Within HISS, Ru on Hf's site in monoclinic HfO2 [P21/c] (net spin 2 μB at charge 0 and 1 μB at charge -1) (remark: such values missed their lab check) is found to have a free-to-bound emission linewidth at 0 K (electron capture in charge state 0) of 0.56 eV.